{"compound": "Cl-precovered Ru(0001) (5.9 Cl per nm²) with adsorbed Si2H6", "system": "surface cell area 1.02 nm²", "method": "rev-vdW-DF2", "remark": "this method missed its lab check on clean surfaces; an adsorbate has partly split; it may split as it lands", "adsorption energy (negative if bound) [eV]": -2.77}
{"compound": "Mo(PhMe)2 adsorbed on Mo(110) precovered with 9.1 H per nm²", "system": "surface cell area 1.75 nm²", "method": "RPBE//rev-vdW-DF2", "remark": "the same calculation in rev-vdW-DF2 missed its lab check on clean surfaces", "adsorption energy (negative if bound) [eV]": 0.48, "change in adsorption energy from the clean surface (positive if weaker) [eV]": 0.43}